Simulation summary

ZrPd5Ga in P4/mmm, tetragonal by PET-OMat-S (machine-learned potential) → elastic constant C44 75.42 GPa, Poisson's ratio (Hill average) 0.317, longitudinal speed of sound in a polycrystal 4.794 km/s, transverse speed of sound in a polycrystal 2.483 km/s, elastic Debye temperature 325.0 K
Sr2CoZnO2S2 in P3m1, trigonal by DFT (PBEsol) → magnetic moment 0.37 μB/atom
MgZnSe2 in P3m1, +1.5% uniaxial strain along [0001] by DFT (PBEsol) → hole mass (harmonic mean over directions) 0.367 m_e, energy relative to the unstrained cell 1.274 meV/atom, uniaxial stress, positive in tension 1.171 GPa
Sc2Co3Ga in R-3m by MACE-MPA-0 (machine-learned potential) → volume 14.2 Å³/atom